Simulation summary

carborundum (F-43m), non-dissociated screw dislocation, b = 1/2⟨110⟩, line direction ⟨110⟩, lowest-energy core found, periodic dislocation dipole, core separation 15 Å / DFT (r2SCAN) (remark: not checked against measurements) / smallest bond angle (at the core) 88 degrees / largest bond angle (at the core) 128 degrees / lowest change in an atom's Voronoi volume from the bulk (at the core) -5.7 % / highest change in an atom's Voronoi volume from the bulk (at the core) 14.1 %